Calculated properties

tetragonal Mg2BeRh5B2 (P4/mbm), carbon substitutional on boron, sublattice concentration 1/8 by DFT-PBEsol → density of states within about 0.4 eV of the Fermi level 0.339 states/eV per atom
Sr4PbS5 (I4/mmm), (100) surface, 8.4 Å film by r2SCAN+rVV10 → surface energy 0.92 J/m2
quaternary Heusler TiFeCoSn(110) slab, 4.2 Å thin film by DFT-PBEsol → net moment 0.07 μB/atom
ScInSe2 (R-3m), (11-20) surface, 3.9 Å film by MS2 → ionization energy 5.56 eV
Cs2PtI2Br2 (Pmm2) by PET-OMat-S (machine-learned potential) → bulk modulus 7 GPa
monoclinic SnPtS3Se (Cm), neutral sulfur-on-selenium antisite defect, vs. pure elements, 36 atoms/cell by vdW-DF-cx (remark: doubtful: it includes the strain energy of another functional's geometry) → defect formation energy -0.41 eV
orthorhombic LaO3 (Cmcm) by DFT-PBEsol → lowest optical phonon at the zone centre (negative if imaginary) 76.90 cm⁻¹
monoclinic Zn6Sb3AsO12 (Pc) by SevenNet-0+D3(BJ) (machine-learned potential) → bulk modulus 23 GPa
Ra2Sn (Fm-3m), (111) surface, 14.7 Å film by DFT-HSE06 → electron affinity 1.98 eV
orthorhombic BaNiO2(100) slab (Cmcm), 5.6 Å thin film by r2SCAN+rVV10 → electron affinity 1.76 eV
monoclinic Ag2F5(110) slab (C2/c), 9.6 Å thin film by DFT-PBEsol → mean distance to the nearest neighbour 1.973 Å, distance between the film's outermost nuclei 9.087 Å, shortest distance between two atoms 1.916 Å
trigonal CaPdIn (P31m), neutral nitrogen interstitial defect, vs. pure elements, 27 atoms/cell by r2SCAN+SOC (remark: doubtful: it includes the strain energy of another functional's geometry) → defect formation energy 0.39 eV